{"compound": "Cr-doped Cu Σ5 (310)[001] symmetric tilt grain boundary (fcc)", "system": "substitutional at the most open Cu site, one solute per 0.81 nm²", "method": "DFT (r2SCAN)", "remark": "this method missed its lab check", "solute segregation energy, referenced to a substitutional site in bulk Cu (negative values favour segregation) [eV]": -0.65}